Compound  Space group  System  Theory  Remark  Result
Ru(0001) covered by a quarter monolayer of hcp-hollow O in a (2×2) structure  -  band of the skeletal bend at C bonded to three C and Pt (mixed with the skeletal bend at Pt bonded to seven C and two Ru; skeletal bend at CH bonded to two C and Pt; the lower in wavenumber of 2 such; one mode per cell) at the reacting site after the step Pt(MeCp)Me3 → Pt(MeCp)Me2* + Me*, 1.0 nm² per periodic cell  GGA-PBEsol  such values missed their lab check in r2SCAN+rVV10; the product may have lower forms  harmonic vibrational frequency 324 cm⁻¹
wurtzite GaN  -  pair made of Ca substituting for Ga and a Be interstitial defect, charge +1, C1 but nearly Cs symmetry, further mode above the host's phonon bands: the 2nd highest of 2, largest on an N with 3 Ga and 1 Ca as neighbours  r2SCAN meta-GGA  further local modes may be missing  harmonic frequency 758 cm⁻¹
H/Ge(100)-(2×1) at 1 ML coverage (one H on each dimerized Ge)  -  band of the scissor of CH2 bonded to C and N (mixed with the antisymmetric deformation of CH3 bonded to N; one mode per cell) at the reacting site after the step Ge-H* + Hf(NEtMe)4 → Ge-NEtMe* + HfH(NEtMe)3, 1.3 nm² per periodic cell  rev-vdW-DF2  the product may have lower forms  harmonic vibrational frequency 1415 cm⁻¹
a-InGaZnO₄ surface at a coverage of 6.9 OH/nm²  -  band of the bend of OH bonded to Ga (mixed with the bend of OH bonded to two Zn; the higher in wavenumber of 2 such; one mode per cell) at the reacting site after the step O-HfCl3* + H2O → O-HfCl2(OH)* + HCl (earlier: HfCl4 binds at O-H and loses Cl as HCl), 1.2 nm² per periodic cell  rev-vdW-DF2  such values missed their lab check in r2SCAN+rVV10; one small patch, and a learned potential made the glass; other bonds also changed, which the equation doesn't show; the product may have lower forms  harmonic vibrational frequency 986 cm⁻¹
hexagonal La2O3  P-3m1  Sr on La's site next to interstitial H, charge 0, C1 symmetry, local vibrational mode: the 3rd highest of 3, a bend or wag of H across its bond to O  PBEsol at r²SCAN's lattice  may lie within the host's longitudinal optical band  harmonic frequency 641 cm⁻¹
adsorbate-free Si(001)-(2x1)  -  band of the Si-Si stretch of SiH bonded to two Cl and Si (mixed with the symmetric Si-Cl stretch of Cl bonded to Si; motion of the slab's own bonds; one mode per cell) at the reacting site after the step SiH2Cl2(g) → SiHCl2* + H* (at the two atoms of one dimer (bare Si and bare Si)), 2.4 nm² per periodic cell  r²SCAN+rVV10  the product may have lower forms  harmonic vibrational frequency 450 cm⁻¹
4H-SiC  P63mc  Si on C's site next to vanadium (V, which isn't a vacancy) on Si's site, 4H polytype, charge +3, Cs symmetry, local vibrational mode: the 3rd highest of 4, mostly of atoms other than the defect's Si, in a phonon gap  RPBE at r²SCAN's lattice  its lab check passed, but had no case like this  harmonic frequency 684 cm⁻¹
β-Si3N4(0001) with 6.0 NH2 and 6.0 NH per nm²  -  band of the rock of NH2 bonded to Si (the highest in wavenumber of 3 such; one mode per cell) at the reacting site before the step N-H* + N-Hf(NH2)3* → (N)2Hf(NH2)2* + NH3 (earlier: HfCl4 binds at N-H and loses Cl as HCl, then NH3 replaces the grafted group's Cl with NH2, releasing HCl (three times)), 1.5 nm² cell  rev-vdW-DF2  such values missed their lab check in r2SCAN+rVV10  harmonic vibrational frequency 958 cm⁻¹